Calculated properties

formula, system, functional, remark, net Mo growth per cycle (100 °C) [atoms/nm²], net Si growth per cycle (100 °C) [atoms/nm²], net Mo growth per cycle (200 °C) [atoms/nm²], net Si growth per cycle (200 °C) [atoms/nm²]
"plasma-free ALD of Mo5Si3 on the Si-terminated (110) face of Mo5Si3 with alternating Mo((CH3)3CN)2(N(CH3)2)2 and SiH3CH3 pulses, Mo((CH3)3CN)2(N(CH3)2)2 first", "doses: 10 Pa for 2 s then 100 Pa for 10 s, with 5 s purges", a mean-field microkinetic model on optB88-vdW//rev-vdW-DF2 (worse than guessing on published processes), "this model missed its lab check; growth from the precursor alone may be false; the model has no sink for the precursor's carbon, so any that stays limits growth; no growth of Mo5Si3, with solid C favoured; that may be false, as this functional puts deposition too far uphill", 0.00, 0.00, 0.00, 0.00